Simulation summary

| Formula | Space group | Theory | Crystallographic density Dx [g/cc] | Decomposition energy ΔEd (compound minus competing phases) [meV/atom] | Cohesive energy [eV/atom] |
|---|---|---|---|---|---|
| NaLu2TaO4F4 | I-42m | r²SCAN | 7.85 | 83 | 6.37 |